crystal  case  theory  remark  result
the aqueous cleavage of the Si-O bond of Si(C2H5)(OH)2-OSiH3 (a cluster model of a low-k film or a silane's monolayer) by water  3 further explicit waters, in pure water, associative path  ωB97M-V/SMD//B3LYP-D4  this method missed its lab check  Gibbs energy of the reactant complex relative to the separated reactants (25 °C) 13.9 kJ/mol; Gibbs energy of the intermediate relative to the separated reactants (adduct, 25 °C) 110.9 kJ/mol; Gibbs energy of the product complex relative to the separated reactants (25 °C) 29.8 kJ/mol
aqueous Zr–N bond cleavage by HF and H3O⁺ in the Zr(OH)3-NHZr(OH)3 cluster model of an oxidized zirconium nitride surface  via initial addition of the incoming ligand to the metal, 1 M etchant as a preformed complex, 3 added explicit waters  PBE0-D3(BJ)/SMD//B3LYP-D4  this method missed its lab check; includes the metal's uptake of water; the metal may hold too few waters; forms with a further bridge, which can be much lower, were left out  Gibbs energy of the reactant complex relative to the separated reactants (25 °C) -156.6 kJ/mol; Gibbs energy of the first transition state relative to the separated reactants (Zr-F forms, 25 °C) -136.7 kJ/mol; Gibbs energy of the intermediate relative to the separated reactants (with the bond whole and a new group other than water on the metal, 25 °C) -199.3 kJ/mol; Gibbs energy of the product complex relative to the separated reactants (25 °C) -255.6 kJ/mol
In-O bond breaking by HF(aq) in In2O3 modeled as an InF2(H2O)-OIn(OH)2(H2O) cluster  3 additional explicit waters, etchant concentration 1 mol/L, via initial coordination of the entering group to the metal  r2SCAN-D4/SMD//B3LYP-D4  this method missed its lab check; includes the metal's uptake of water; the metal may hold too few waters; forms with a further bridge, which can be much lower, were left out  Gibbs energy of the reactant complex relative to the separated reactants (25 °C) -75.9 kJ/mol; Gibbs energy of the first transition state relative to the separated reactants (In-F forms, 25 °C) -58.6 kJ/mol; Gibbs energy of the intermediate relative to the separated reactants (with the bond whole and a new group other than water on the metal, 25 °C) -112.2 kJ/mol; Gibbs energy of the second transition state relative to the separated reactants (In-O breaks and H transfer, 25 °C) -66.6 kJ/mol; Gibbs energy of the product complex relative to the separated reactants (25 °C) -72.4 kJ/mol
the aqueous cleavage of the Si-F bond of Si(SiH3)3-F (a cluster model of silicon after a halogen's etch) by OH⁻  2 further explicit waters, etchant at 1 mol/L, associative path  DLPNO-CCSD(T)/CBS//B3LYP-D4 plus ωB97M-V/SMD solvation  this method missed its lab check  Gibbs energy of the reactant complex relative to the separated reactants (25 °C) 34.3 kJ/mol; Gibbs energy of the intermediate relative to the separated reactants (adduct, 25 °C) -21.5 kJ/mol; Gibbs energy of the second transition state relative to the separated reactants (Si-F breaks, 25 °C) -7.7 kJ/mol; Gibbs energy of the product complex relative to the separated reactants (25 °C) -45.9 kJ/mol